First-principles data

Pb3GeSi6 (space group R3m), using the Sn3GeSi6 cell parameters by r2SCAN (remark: without LO-TO splitting) → highest phonon wavenumber at q = 0 (without LO–TO splitting) 478 cm⁻¹
LuSbO4 (space group P2/c) by PBEsol (remark: without LO-TO splitting) → highest phonon wavenumber at q = 0 (without LO–TO splitting) 724 cm⁻¹